NbWRu2Ni2 [Imm2, #44] was studied in r²SCAN, where its electronic density of states near the Fermi level (within about 0.2 eV) equals 1.206 states/eV per atom. Within HSE, Co$_{2}$Ag$_{2}$Ru [I4mm] is found to have a magnetic moment of 1.1 μB per atom. Ga4Al3PAs6 [R3m] was studied in SevenNet-0 (machine-learned potential), where its isotropic shear modulus μ (Hill approximation) equals 30.42 GPa, its modulus of elasticity (Hill average) equals 79.05 GPa, its second-order elastic constant C$_{11}$ equals 110.8 GPa, its second-order elastic constant C$_{12}$ equals 45.89 GPa, its second-order elastic constant C$_{13}$ equals 40.93 GPa and its second-order elastic constant C$_{33}$ equals 113.6 GPa. Mn$_{2}$FeAl$_{5}$ [Amm2] was studied in SevenNet-l3i5 (machine-learned potential), where its min. optical phonon freq. at Γ (imag. as negative) equals 87.44 cm⁻¹. Within AM05, Sr$_{2}$Ni$_{4}$Mg$_{3}$Zn$_{3}$ [Cmmm] is found to have an E$_{f}$ of -0.1 eV/atom. Within LDA, BeO [P42/mnm] (-3% uniaxial strain along [100], other dimensions held) is found to have a m$_{e}$* of 0.63 m_e. Within GGA-PBEsol, Mg$_{4}$Sc$_{2}$N [I4/mmm] is found to have a mean atomic volume of 21 A^3/atom. SnW$_{2}$O$_{8}$ [P$\bar{3}$m1] was studied in N12 (remark: doubtful: it includes the strain energy of another functional's geometry), where its E$_{f}$ equals -1.9 eV/atom. Within DD-r2SCANH, cadmium aluminate (CdAl$_{2}$O$_{4}$) [R3m] is found to have a calculated band gap of 5.2 eV. Within r²SCAN, CuCd$_{2}$AlTe$_{4}$ [I$\bar{4}$2m] is found to have an elastic Debye temperature θ$_{D}$ of 196.0 K. Within PET-MAD-S 1.6 (machine-learned potential), CoVO4 [Cmmm] (+2% biaxial strain in the (100) plane) is found to have an energy relative to the unstrained structure of 13.33 meV per atom and a mean in-plane stress σ$_{∥}$ (positive = tensile) of 11.05 GPa. Within SCAN+rVV10, GaBN$_{2}$ [P$\bar{4}$m2] (+2% axial strain along [110] at fixed cross-section) (remark: doubtful: the result may have an error that comes from the set-up or the analysis) is found to have a m$_{e}$* of 0.46 m_e. Mo$_{6}$Ni$_{7}$ [R$\bar{3}$m] (+2% uniaxial strain parallel to [1$\bar{1}$00]) was studied in GGA-PBEsol, where its electronic density of states near the Fermi level (within about 0.4 eV) equals 1.192 states/eV per atom, its energy relative to the unstrained structure equals 3.765 meV per atom and its axial stress under uniaxial loading (tensile positive) equals 5.027 GPa. YPt$_{2}$Ge$_{2}$ [P4/nmm] (pressurized to 9 GPa) was studied in GGA-PBEsol, where its mean atomic volume equals 17 A^3/atom. Within SevenNet-0 (machine-learned potential), ZnIn4P4S [R3m] is found to have an isotropic shear modulus μ (Hill approximation) of 26.56 GPa, a modulus of elasticity (Hill average) of 68.63 GPa, a second-order elastic constant C$_{11}$ of 92.28 GPa, a second-order elastic constant C$_{12}$ of 37.60 GPa, a second-order elastic constant C$_{13}$ of 33.96 GPa and a second-order elastic constant C$_{33}$ of 99.11 GPa. Within MACE-MPA-0+D3(BJ) (machine-learned potential), Be2Br3I [Cm] is found to have an isotropic shear modulus μ (Hill approximation) of 6.87 GPa, a modulus of elasticity (Hill average) of 16.60 GPa and a ν$_{VRH}$ of 0.209. YNiIn [P$\bar{6}$2m] (ε$_{biax}$ = +1% in the (10$\bar{1}$0) plane) was studied in SevenNet-l3i5 (machine-learned potential), where its mean atomic volume equals 21 A^3/atom. Ag$_{3}$InAl$_{2}$Se$_{6}$ [I$\bar{4}$] (pressurized to 4 GPa) was studied in B3PW91, where its calculated smallest valence-to-conduction band gap at the same k-point equals 2.177 eV. LaCoPb [P4/nmm] was studied in r²SCAN (remark: doubtful), where its isotropic shear modulus μ (Hill approximation) equals 30.88 GPa, its modulus of elasticity (Hill average) equals 78.38 GPa, its second-order elastic constant C$_{11}$ equals 116.1 GPa, its second-order elastic constant C$_{12}$ equals 36.34 GPa, its second-order elastic constant C$_{13}$ equals 26.62 GPa and its second-order elastic constant C$_{33}$ equals 100.7 GPa. Within vdW-DF-cx, MgCd$_{3}$Te$_{4}$ [P$\bar{4}$m2] is found to have a mean atomic volume of 34 A^3/atom. C$_{6}$H$_{3}$Cl$_{3}$ [C2/c] was studied in r2SCAN+D3(BJ), where its hole eff. mass (directional harmonic avg.) equals 1.973 m_e. MgVF6 [C2/m] (C2/m order with 56% unlike pairs) was studied in MACE-MPA-0 (machine-learned potential), where its mean atomic volume equals 15 A^3/atom. MnSTe [P$\bar{6}$m2] was studied in GGA-PBEsol (remark: not the ground state), where its magnetic moment equals 1.0 μB per atom. HfTaW$_{2}$Ge$_{2}$ [P4mm] was studied in HSE, where its electronic density of states near the Fermi level (within about 0.2 eV) equals 0.498 states/eV per atom. Within PBEsol+DMFT, Ti2NbMoSe8 [Cm] (+0.5% biaxial strain in the (100) plane) is found to have a largest paramagnetic-state d-shell local moment at long times of 0.429 Bohr magnetons, a largest instantaneous d-electron local moment of 1.840 Bohr magnetons and a mass enhancement m*/m of 1.243. Cu$_{2}$RhAl$_{3}$ [P4/mmm] was studied in r2SCAN+rVV10 (remark: doubtful: it includes the strain energy of another functional's geometry), where its E$_{f}$ equals -0.5 eV/atom. Within GGA-PBEsol, Sn$_{4}$P$_{5}$ [C2/m] is found to have an incompressibility of 44 GPa. C$_{32}$H$_{34}$N$_{2}$O$_{2}$Te$_{2}$ [P$\bar{1}$] was studied in LDA, where its calculated smallest valence-to-conduction band gap at the same k-point equals 0.714 eV. Within SevenNet-0 (machine-learned potential), InSnO$_{3}$ [P$\bar{3}$1m] (remark: without LO-TO splitting) is found to have an ω$_{max}$(Γ) of 624 cm⁻¹. BaSrCo$_{4}$P$_{8}$ [P4/mmm] (ε$_{biax}$ = +2% in the (001) plane) was studied in SevenNet-l3i5 (machine-learned potential), where its mean atomic volume equals 17 A^3/atom. Within r²SCAN, Ti6MoAl5 [Cmmm] is found to have a mean atomic volume of 16 A^3/atom. Within r²SCAN, Sr$_{2}$HfZrSb$_{4}$ [P2/m] is found to have a mean bond length between the Sr site and its 6 nearest neighbours of 3.301 Å.